Calculated properties

| crystal | space group | case | functional | remark | result | measured |
|---|---|---|---|---|---|---|
| Cu2MgSiTe2S2 | C2 | - | r2SCAN meta-GGA | - | electronic part of the relative permittivity at the r²SCAN level 7.68 | - |
| defect zinc-blende Si3P4(110) | - | - | r2SCAN meta-GGA | - | surface energy γ 1.0 J m⁻² | - |
| Ti2Nb3Mo4(110) | I4/mmm | - | r2SCAN meta-GGA | - | surface energy γ 2.4 J m⁻² | - |
| GdPtZn2(112) | Cmcm | - | r2SCAN meta-GGA | - | vacuum work function 3.8 eV | - |
| Sr2PdO3 | Immm | start: r²SCAN | GW (G0W0 from r2SCAN) | - | computed bandgap 2.2 eV | - |
| K3In2Te4 | Pnnm | - | r2SCAN+rVV10 | - | ΔEf -0.9 eV per atom | - |
| Y11Al20WO48 | F222 | - | r2SCAN meta-GGA | - | shear modulus 112 GPa; E-modulus 281 GPa | - |
| YPdGa2(010) | Cmcm | - | r2SCAN+rVV10 | - | vacuum work function 3.5 eV | - |
| α-Ti | - | dilute-limit Al incorporation | r2SCAN meta-GGA | - | solution energy of Al on the Ti site -0.99 eV; enthalpy of solution of Al substituting for Ti at the solubility limit 0.20 eV; misfit volume of substitutional aluminum on the titanium sublattice -2.5 Å³; Al_Ti–vacancy binding energy 0.01 eV | - |
| Sc3MoN4 | C2/m | - | r2SCAN meta-GGA | - | site magnetic moment (max.) 1.12 μB; saturation magnetization 0.00 T; lowest energy among non-FM spin configurations, referenced to FM -155 meV per magnetic atom | - |
| Ag8Cd3AuGe4Te12Se4(20-1) | Cm | - | r2SCAN+rVV10 | perhaps lowered by a distortion | surface energy γ 0.5 J m⁻² | - |
| In15WSe16S8 | P1 | - | r2SCAN+rVV10 | - | net magnetic moment μ 0.0 Bohr magnetons per atom | - |
| Mn3Ga2Al2(112) | C2/m | - | RPBE | on (112), next to Mn, at a higher saddle than the lowest, with the bond at 1.22 Å | RPBE transition-state energy for H2 dissociation 0.07 eV | - |
| CaDyZn17 | R3m | - | r2SCAN meta-GGA | - | volume 16 A^3/atom | - |
| Sc2InSe | P6_3/mmc | point defect V(In)^{0}, In-rich limit | r2SCAN meta-GGA | - | ΔEf 2.6 eV | - |
| CsI5(100) | Cmcm | - | the study of adsorption in HSE06 (starting from r2SCAN+rVV10's structures) | - | CO adsorption energy (HSE06) -0.11 eV | - |
| cubic ScN | - | nonmagnetic calculation | r2SCAN meta-GGA | - | ΔEf -2.2 eV per atom | ScN (Fm-3m): formation enthalpy = -1.63 eV/atom (298 K) |
| AgBi4Te7 | P-3m1 | neutral Te vacancy | r2SCAN+rVV10 | - | ΔM_tot per vacancy 0.00 μB | - |
| LaPt3Ga2 | P6/mmm | (30-31) surface | r2SCAN meta-GGA | - | vacuum work function 4.0 eV | - |
| CaMg8Hg15Cd8S32 | I-4 | - | HSEsol | - | computed band gap including spin-orbit coupling 1.74 eV; crystal density 5.51 g/cm^3; E_hull (compound itself excluded from the hull) 31 meV atom⁻¹ | - |
| Sm2Hf2O7 | Fd-3m | - | r2SCAN meta-GGA | - | shear modulus 102 GPa; E-modulus 259 GPa | - |
| Sm2PdGa3 | Cm | - | r2SCAN meta-GGA | 4f levels left out | computed bandgap 0.0 eV | - |
| HfTi5C4 | C2/m | (11-2) surface | r2SCAN meta-GGA | - | surface energy γ 1.9 J m⁻² | - |
| Sr6Cu3N5 | P4_2mc | point defect C(i) | r2SCAN meta-GGA | - | relaxation volume Ω_rel of an interstitial carbon atom 18.7 Å³; ΔM_tot of the cell on adding one C atom 1.54 μB | - |